{"formula": "CaAuSb", "sg": "P63/mmc", "xc": "DFT (r2SCAN)", "formation energy [eV/atom]": -0.92}
{"formula": "SrLu2Se4", "sg": "Pnma", "xc": "r2SCAN+rVV10", "formation energy [eV/atom]": -2.21}
{"formula": "Sr2SeS", "sg": "R-3m, No. 166", "xc": "r2SCAN+rVV10", "formation energy [eV/atom]": -2.43}
{"formula": "rhombohedral silver bismuth selenide", "sg": "R-3m, No. 166", "experiment": "AgBiSe2 (P-3m1): formation enthalpy -94.1 kJ/mol (298 K, EMF)", "xc": "hybrid DFT (HSE06)", "formation energy [eV/atom]": -0.31}
{"formula": "HgTe", "sg": "Cmce", "experiment": "HgTe (cubic, F-43m): formation enthalpy -32.2 kJ/mol (298 K)", "xc": "r2SCAN+rVV10", "formation energy [eV/atom]": -0.09}
{"formula": "Zn2Ru5Se10S2", "sg": "Pmn21", "xc": "DFT (r2SCAN)", "formation energy [eV/atom]": -0.59}
{"formula": "Rb3U4O12", "sg": "P4mm", "xc": "r2SCAN+U", "formation energy [eV/atom]": -3.14}
{"formula": "NbAl7", "sg": "P4/mmm, No. 123", "xc": "DFT (r2SCAN)", "formation energy [eV/atom]": -0.15}
{"formula": "CsAgHg2I6", "sg": "P1, No. 1", "xc": "r2SCAN+rVV10", "formation energy [eV/atom]": -0.62}
{"formula": "ZrV2H5", "sg": "R3, No. 146", "xc": "DFT (r2SCAN)", "formation energy [eV/atom]": -0.34}
{"formula": "YPd2Ge", "sg": "Pnma, No. 62", "xc": "DFT (r2SCAN)", "formation energy [eV/atom]": -0.94}
{"formula": "Ba2PdSi2O7", "sg": "P-421m, No. 113", "xc": "DFT (r2SCAN)", "formation energy [eV/atom]": -2.63}
{"formula": "Na3Sb7", "sg": "P63mc, No. 186", "case": "no spin", "xc": "DFT (r2SCAN)", "formation energy [eV/atom]": -0.21}
{"formula": "GaAsO3", "sg": "R-3", "xc": "DFT (r2SCAN)", "formation energy [eV/atom]": -1.65}
{"formula": "ThSiAs", "sg": "P4/nmm, No. 129", "xc": "r2SCAN+rVV10", "formation energy [eV/atom]": -0.81}
{"formula": "V2CoB6", "sg": "P6/mmm, No. 191", "xc": "DFT (r2SCAN)", "formation energy [eV/atom]": -0.52}
{"formula": "nickel dioxide", "sg": "P63mc, No. 186", "xc": "r2SCAN+rVV10", "formation energy [eV/atom]": -0.93}
{"formula": "Zn2FeO3", "sg": "I-4m2, No. 119", "xc": "r2SCAN+U", "formation energy [eV/atom]": -1.58}
{"formula": "Rb2MgZnF6", "sg": "P4/mmm, No. 123", "xc": "DFT (r2SCAN)", "formation energy [eV/atom]": -3.18}
{"formula": "Th4Si3Cl2", "sg": "P-3m1, No. 164", "xc": "r2SCAN+rVV10", "formation energy [eV/atom]": -1.22}
{"formula": "GdNi4B", "sg": "P6/mmm, No. 191", "xc": "DFT (r2SCAN)", "formation energy [eV/atom]": -0.44}
{"formula": "LaHg3", "sg": "P63/mmc, No. 194", "xc": "DFT (PBE)", "formation energy [eV/atom]": -0.45}
{"formula": "FeReF7", "sg": "Cm, No. 8", "xc": "r2SCAN+U", "formation energy [eV/atom]": -2.34}
{"formula": "full-Heusler Sr2AuBi", "xc": "DFT (r2SCAN)", "formation energy [eV/atom]": -0.98}